{"formula": "Hf-Mn-Co compound Hf₂Mn₃Co", "sg": "R3̄m", "xc": "r2SCAN", "Hf magnetic moment [μB]": -0.70, "Mn magnetic moment [μB]": 3.03, "Co magnetic moment [μB]": 1.43}
{"formula": "LaAuOTe", "sg": "Cmme", "xc": "r2SCAN", "ΔH_f [eV per atom]": -2.04}
{"formula": "lanthanum actinium zirconium oxide (La₃AcZr₄O₁₄)", "sg": "R3̄m", "xc": "r2SCAN shifted to the HSE06 gap", "threshold energy for direct absorption of 1 per micrometer [eV]": 5.89, "calculated optical absorption onset relative to E_g [eV]": 0.24, "threshold energy for direct absorption of 10 per micrometer [eV]": 6.39, "absorption coefficient at 589 nm from direct transitions [per μm]": 0.00, "limiting efficiency of a 0.5-micrometre-thick solar cell based on the direct absorption spectrum [%]": 0.0}
{"formula": "sodium thallium actinium telluride (NaTlAc₂Te₄)", "sg": "P2/m", "xc": "r2SCAN+rVV10 shifted to the HSE06 gap", "calculated optical absorption onset relative to E_g [eV]": 0.81, "threshold energy for direct absorption of 10 per micrometer [eV]": 3.08, "absorption coefficient at 589 nm from direct transitions [per μm]": 0.00, "limiting efficiency of a 0.5-micrometre-thick solar cell based on the direct absorption spectrum [%]": 8.1}
{"formula": "potassium praseodymium actinium selenide (K₃PrAc₂Se₆)", "sg": "C2/m", "xc": "r2SCAN+rVV10", "m_e* [m0]": 0.57}
{"formula": "vanadium molybdenum gallium carbide (V₃MoGa₂C₂)", "sg": "P3m1", "xc": "r2SCAN", "atomic volume [Å³ per atom]": 12.1}
{"formula": "Sc12Co5In", "sg": "Immm", "xc": "r2SCAN", "saturation magnetic polarisation J_s [T]": 0.001, "DOS spin polarization at E_F [%]": -28}
{"formula": "Sc-Pd-Pt-Ga compound Sc₂PdPtGa₄", "sg": "Amm2", "xc": "r2SCAN", "ΔH_f [eV per atom]": -0.87}
{"formula": "scandium carbide (Sc₈C₅)", "sg": "C2/m", "xc": "r2SCAN", "Sc 3d orbital occupancy per atom": 1.7, "C 2p orbital occupancy per atom": 3.5, "carbon 2p band centre (filled states only, Fermi level at zero) [eV]": -2.27}
{"formula": "TiP2", "sg": "P4/nmm", "xc": "r2SCAN", "ε_1 at 633 nm": 15, "imaginary part of the relative permittivity at 633 nm": 27}
{"formula": "cesium potassium protactinium selenide (Cs₂KPaSe₄)", "sg": "P2/m", "xc": "r2SCAN+rVV10", "K/μ": 1.79, "longitudinal wave velocity [km/s]": 3.10, "shear sound velocity [km/s]": 1.75, "average sound velocity [km/s]": 1.95, "Debye temperature θ_D [K]": 177, "minimum lattice thermal conductivity [W/m·K]": 0.34}
{"formula": "La5Al5Sn", "sg": "P-6m2", "xc": "r2SCAN", "ρλ along the worst axis [×10⁻¹⁶ Ω m²]": 31.8}